Calculated properties

Task: estimate the CCSD(T)//PBE0-D3(BJ) result for the gas-phase reaction TiCl4(thf) → TiCl4 + THF (thf: tetrahydrofuran) (remark: not checked against measurements).
Answer: bond dissociation enthalpy at 298 K 61.1 kJ mol⁻¹

Task: estimate the ωB97M(2)//PBE0-D3(BJ) result for the gas-phase reaction WF6(NMe3) → WF6 + NMe3 (remark: this method missed its lab check).
Answer: bond dissociation enthalpy at 298 K 50.4 kJ mol⁻¹

Task: estimate the ωB97M-V//PBE0-D3(BJ) result for the gas-phase reaction SiCl3(NMe2) → SiCl3 + NMe2 (remark: not checked against measurements).
Answer: bond dissociation enthalpy at 298 K 411.3 kJ mol⁻¹, ΔG (298 K, 1 bar) 356 kJ mol⁻¹, ΔG (500 K, 1 bar) 317 kJ mol⁻¹ and ΔG (700 K, 1 bar) 279 kJ mol⁻¹

Task: estimate the ωB97M(2)//PBE0-D3(BJ) result for the gas-phase reaction TaF4Br → TaF3Br + F.
Answer: bond dissociation enthalpy at 298 K 565.8 kJ mol⁻¹

Task: estimate the PBE0-D3(BJ) result for the gas-phase reaction NbF → Nb + F (remark: not checked against measurements; spin-orbit coupling is treated only roughly).
Answer: bond dissociation enthalpy at 298 K 547.7 kJ mol⁻¹ and reaction entropy at 298 K and 1 bar 97 J/(mol K)

Task: estimate the ωB97M(2)//PBE0-D3(BJ) result for the gas-phase reaction CoCp(CO)(PH3) → CoCp(PH3) + CO (remark: this method missed its lab check; far from the other functionals).
Answer: bond dissociation enthalpy at 298 K 305.9 kJ mol⁻¹

Q: What does ωB97M(2)//PBE0-D3(BJ) give for the gas-phase reaction SnCl3Br → SnCl3 + Br?
A: The bond dissociation enthalpy at 298 K is 301.0 kJ mol⁻¹.

Q: What does ωB97M(2)//PBE0-D3(BJ) give for the gas-phase reaction Pt(iPrCp)2 → Pt(iPrCp) + iPrCp (remark: not checked against measurements)?
A: The bond dissociation enthalpy at 298 K is 377.7 kJ mol⁻¹.

Task: estimate the r²SCAN-D4//PBE0-D3(BJ) result for the gas-phase reaction HfCl(OH)3 → HfCl(OH)2 + OH (remark: not checked against measurements).
Answer: bond dissociation enthalpy at 298 K 532.2 kJ mol⁻¹

Task: estimate the r²SCAN-D4//PBE0-D3(BJ) result for the gas-phase reaction SbMe2I → SbMe2 + I.
Answer: bond dissociation enthalpy at 298 K 229.2 kJ mol⁻¹

Task: estimate the ωB97M(2)//PBE0-D3(BJ) result for the gas-phase reaction Si(OH)(OMe)3 → Si(OMe)3 + OH (remark: not checked against measurements).
Answer: bond dissociation enthalpy at 298 K 576.1 kJ mol⁻¹

Q: What does CCSD(T)//PBE0-D3(BJ) give for the gas-phase reaction CoCp(vtms)(CO) → CoCp(CO) + SiMe3(vinyl) (vtms: vinyltrimethylsilane) (remark: a large T1 diagnostic)?
A: The bond dissociation enthalpy at 298 K is 158.5 kJ mol⁻¹.

Task: estimate the ωB97M(2)//PBE0-D3(BJ) result for the gas-phase reaction TaF5(PH3) → TaF5 + PH3 (remark: not checked against measurements).
Answer: bond dissociation enthalpy at 298 K 59.7 kJ mol⁻¹

Task: estimate the r²SCAN-D4//PBE0-D3(BJ) result for the gas-phase reaction AlMe2Cl(PMe3) → AlMe2Cl + PMe3 (remark: this method missed its lab check).
Answer: bond dissociation enthalpy at 298 K 110.2 kJ mol⁻¹

Q: What does r²SCAN-D4//PBE0-D3(BJ) give for the gas-phase reaction WCl5(OH) → WCl5 + OH (remark: not checked against measurements; spin-orbit coupling is treated only roughly)?
A: The bond dissociation enthalpy at 298 K is 301.6 kJ mol⁻¹.

Task: estimate the r²SCAN-D4//PBE0-D3(BJ) result for the gas-phase reaction GaMe2(OMe) → GaMe(OMe) + Me (remark: not checked against measurements).
Answer: bond dissociation enthalpy at 298 K 287.7 kJ mol⁻¹